HSE06 (partly with r2SCAN force constants) + T-matrix and Boltzmann transport run on 3C-SiC, sodium-on-carbon substitution, charge state +3, off-center Na, free-carrier scattering neglected (remark: the same calculation in r2SCAN missed its lab check on dopants that give free carriers; the defect's scattering is probably a little low; rough, as it's largely extrapolated to long waves; from a small supercell, whose images affect the defect strongly; rough, as an atom is too loosely held to be harmonic) finished: phonon thermal conductivity at room temperature and a defect density of 1 × 10²¹ cm⁻³ = 24.0 W m⁻¹ K⁻¹